DFT results

- trigonal NaLiH6PtO6 (space group P3): optB86b-vdW (remark: doubtful: it includes the strain energy of another functional's geometry) formation energy referenced to the P-3 phases of Li2H6PtO6 and Na2H6PtO6 10.39 meV atom⁻¹